Computed values

the reaction Ni(CH3C(O)CHC(CH2)O)* → Ni* + CH3C(O)CHC(CH2)O* on Al-terminated Ni2Al3(10-11) | RPBE//rev-vdW-DF2 (remark: the saddle is mainly another motion than the bond's breaking) | forward barrier Ea,fwd, referenced to the adsorbed reactant: 0.57 eV
Ga₂O₃ with an amorphous structure, O atom (bonded to 3 Ga; 2.54 Å from the defect) at an O vacancy (charge 0; the missing O was bonded to 4 Ga; nearest metals Ga at 2.0 Å, Ga at 2.1 Å, Ga at 2.3 Å, Ga at 2.3 Å and Ga at 3.1 Å) | DFT-r2SCAN (remark: not checked against measurements; a learned potential made the glass; with the core hole its sign may differ) | initial-state ΔBE(O 1s) vs. the O mean in the defect-free film: 0.04 eV | initial-state O 1s core-level shift (CLS) from the same atom's binding energy in the pristine structure: 0.45 eV
rhombohedral lithium metaniobate (R3c), Ir substitutional on Nb | DFT-HSE06 (remark: a further charge may be stable) | highest stable defect charge state: 4 e | lowest stable charge state q: -2 e
Si(100)-(2×1) with coadsorbed OH and H (one pair per dimer, all OH along one edge of the dimer row), band of the Si-O stretch of O bonded to Hf and Si (mixed with the Hf-O stretch of O bonded to Hf and Si; one mode per cell) at the reacting site before the step O-H* + O-HfCl3* → (O)2HfCl2* + HCl (earlier: HfCl4 binds at O-H and loses Cl as HCl), 1.2 nm² cell | rev-vdW-DF2 | harmonic vibrational frequency: 908 cm-1
zinc-blende GaP (F-43m), Li on Ga's site, charge -1, spin 1/2, about C3v symmetry, nucleus: P with 4 Ga at 2.36 to 2.38 Å, 3.75 Å from the atom with the most spin, mean of 3 alike | DD-PBE0 on HSE06 geometries (remark: the isotropic part lacks core polarization) | isotropic ³¹P hyperfine coupling constant: 20.4 MHz | ³¹P dipolar HFC A_dip (A∥ = A_iso + 2A_dip): 19.7 MHz
gaseous Mn(OH)(Me-amd), name: (N,N'-dimethylacetamidinato)(hydroxo)manganese | binary-encounter-Bethe (BEB) theory on G0W0 levels//ωB97X-D3(BJ) (remark: not checked against measurements) | maximum total ionisation cross section by electron impact: 21.7 Å² | electron ionization (EI) cross-section peak energy: 80 eV
RhAl (rhodium aluminide) (Pm3̄m), interstitial S, most stable site, S next to 2 Al and 4 Rh, S taken from S2 gas | PBEsol on rescaled r2SCAN geometries (remark: not checked against measurements; the small cell strains the interstitial, raising its energy) | solution energy E_sol excluding zero-point energy: 4.49 eV | ΔE_sol (with r2SCAN ZPE correction): 4.54 eV
Al₃Sc (scandium trialuminide) (Pm3̄m), randomly distributed W_Al substitutional defects, 12.0 per 100 lattice sites, or 16% of the Al sites | DFT-PBEsol | typical spacing from one tungsten atom to the closest other tungsten atom: 2.65 Å | typical shortest W–Sc distance for each W atom: 2.85 Å | typical shortest W–Al distance for each W atom: 2.76 Å | typical spacing from one scandium atom to the closest other scandium atom: 4.01 Å | typical shortest Sc–Al distance for each Sc atom: 2.83 Å | typical spacing from one aluminum atom to the closest other aluminum atom: 2.80 Å
wurtzite gallium mononitride (P6₃mc), Ru substitutional on Ga, charge +2, spin 1/2, about Cs symmetry, nucleus: Ga with 4 N at 1.92 to 2.03 Å, 3.2 Å from the atom with the most spin, mean of 2 alike | r2SCAN on HSE06 geometries | nuclear quadrupole coupling constant (NQCC) of gallium-69: 26.7 MHz | spin-up minus spin-down electron count in the atom's Voronoi cell: 0.003 electrons
clean monoclinic HfO₂(1̄11) surface, C atom (bonded to 2 F and C, and to O of the surface) of intact adsorbed hexafluorobutadiene, coverage 0.76 per nm² | r2SCAN ΔSCF on r2SCAN+rVV10 geometries (remark: its lab check passed, but had no case like this; at best metastable, as a reacted form is lower) | binding energy Eb of the carbon 1s level with respect to the vacuum level of the surface without adsorbates (calibrated to one measured line): 296.46 eV
4-atom zinc nucleus on the clean MgO(100) surface, lowest form found, unreacted with the surface | DFT-PBEsol (remark: the same calculation in r2SCAN+rVV10 missed its lab check) | cluster binding energy per atom vs. separated adatoms on the surface (positive = bound): 0.36 eV | E_(N−1) + E1 − EN (adsorbed clusters and isolated adatom): 0.80 eV | formation energy per metal atom (reference: bulk metal): 1.03 eV | binding energy per atom relative to free atoms (positive = bound): 0.56 eV | dissociation energy into adsorbed 2-atom and 2-atom clusters: 1.17 eV
In monomer on bare NiAl(110), unreacted with the surface | RPBE (remark: the same calculation in r2SCAN+rVV10 missed its lab check) | single-atom adsorption strength relative to the gas-phase atom (higher = more strongly bound): 2.19 eV
parallel bilayer of MgBr2 on ZrSe2 with its upper layer shifted 5/12 of the cell's long diagonal from AbC CaB stacking, sites lettered from the bottom, anions in capitals, strained to a common lattice, AbC AbC is at 1/3 | r2SCAN+rVV10 (remark: not checked against measurements) | relative energy with respect to AbC AbC stacking: 8.51 meV per unit cell | interlayer spacing d (between the facing atomic planes): 3.291 Å | electrostatic potential jump from the vacuum below to the vacuum above: 114.6 mV
near-interface V_O, amorphous HfO₂ on 1L WS₂, 4.3 Å into the amorphous HfO2 from interface 2, at a site bonded to 4 Hf | HSE06+D3(BJ) (remark: one site in one model; includes a wider rearrangement of the stack; not converged with the cell's size; a lower structure may be missing; this method missed its lab check) | defect effective U parameter centered on charge state +1: -0.44 eV
Rh(acac)(cod) adsorbed on Rh(211) precovered with 1.1 acac per nm², 1.78 nm² cell, acac: acetylacetonate, cod: 1,5-cyclooctadiene | optB88-vdW//rev-vdW-DF2 (remark: the same calculation in rev-vdW-DF2 missed its lab check on clean surfaces) | surface binding energy of the adsorbate, Eb (negative if bound): -3.56 eV | weakening of adsorption relative to the clean surface (positive if weaker): -0.11 eV
a-In–Ga–Zn–O with cation ratio In:Ga:Zn = 1:2:1, O atom (bonded to 3 Ga; to 3 Ga and 1 Zn without the defect; 3.59 Å from the defect) at an O vacancy with two H 2.2 and 4.7 Å away (charge +2; as one H on metal and a hydroxyl; the missing O was bonded to 2 In, 1 Ga and 1 Zn; the metals nearest to the vacant site are Zn at 2.0 Å, Ga at 2.1 Å, In at 2.5 Å, In at 2.9 Å and Ga at 3.2 Å) | LAK on r2SCAN geometries (remark: such values missed their lab check; a learned potential made the glass) | ¹⁷O NMR quadrupolar coupling parameter C_Q: 3.59 MHz